Calculations on Zr2TiSnN4Cl4 (Fmm2) with PBE+D3(BJ) yield a static permittivity of 28.7.

With rSCAN, we obtain for the (010) FeAs2 surface (Pnnm, orthorhombic) (17.6 Å thick layer) (remark: doubtful: the gap is so narrow that the bands may be crossed or inverted) a theoretical smallest direct gap of 0.397 eV.